With OFR2, we obtain for NbV3Rh4In2 (Amm2) (remark: doubtful: it includes the strain energy of another functional's geometry) an energy relative to the composition-weighted average of V2Rh2In and Nb2Rh2In in their I4/mmm forms of 19.17 meV/atom.